Mg2CdZnS4 (P-4m2) by hybrid DFT (HSE06) (remark: doubtful: it includes the strain energy of another functional's geometry) → heat of formation -1.22 eV/atom
TiIrZnAl (F-43m, cubic) by DFT (r2SCAN) (remark: without LO-TO splitting) → top zone-centre optical mode 297 cm⁻¹
Mg<sub>6</sub>ZnO<sub>7</sub> (Immm, orthorhombic) by PET-OMAD-S (machine-learned potential) → average volume per atom 9.4 A^3/atom
HfSeTe (C2/m, monoclinic) by rVV10 → density of states within about 0.2 eV of the Fermi energy 0.121 states/eV per atom
aluminum trichloride (AlCl₃) (R-3) by DD-RSH-CAM → calculated bandgap 9.00 eV
Al<sub>7</sub>NP<sub>3</sub>As<sub>3</sub> (R3m, rhombohedral) by HISS → calculated bandgap 1.39 eV
Sn<sub>2</sub>SiGe<sub>2</sub> (R3m, rhombohedral) by GFN1-xTB (tight binding) → ΔE<sub>mix</sub> vs. R3m Sn<sub>2</sub>Si<sub>3</sub> and R3m Sn<sub>2</sub>Ge<sub>3</sub> -68.49 meV per atom
WAl<sub>5</sub> (R32, rhombohedral), uniaxially strained by +1.2% along [1-100] by EAM (force field) (remark: doubtful: it relaxed to a cell whose proportions differ from the given one's by over 8%; without LO-TO splitting) → top zone-centre optical mode 274 cm⁻¹
LaPtSn (P-6m2, hexagonal) by HSEsol → lowest q = 0 optical phonon frequency ν<sub>opt</sub> (minus sign if imaginary) 83.46 cm⁻¹
RbNbS3 (Amm2) by DFT (PBEsol) → average volume per atom 23.5 A^3/atom
TiVSi (P4/nmm, tetragonal), uniaxially strained by +2% along [100] by AM05 → average volume per atom 14.0 A^3/atom
Zr<sub>2</sub>As<sub>2</sub>O (C2/m, monoclinic) by DFT-LDA (remark: doubtful: it includes the strain energy of another functional's geometry) → heat of formation -1.68 eV/atom
diamond (C) by hybrid DFT (HSE06) → calculated minimum direct energy gap 7.003 eV [experimental value: smallest direct gap 7.3 eV (diamond, 298 K)]
CaCd<sub>3</sub>Zn (I4mm, tetragonal) by SevenNet-0 (machine-learned potential) → heat of formation -0.22 eV/atom
Cs<sub>4</sub>Si<sub>2</sub>As<sub>3</sub>P (Cm, monoclinic) by DFT (r2SCAN) → directionally averaged hole effective mass (harmonic mean) 0.784 m_e, maximum zone-centre vibrational frequency of the computational cell 449.3 cm⁻¹, ΔE<sub>mix</sub> vs. Ibam Cs<sub>2</sub>SiP<sub>2</sub> and Ibam Cs<sub>2</sub>SiAs<sub>2</sub> 0.945 meV per atom
Ir2Pt (Immm) by HISS+SOC → calculated bandgap 0.00 eV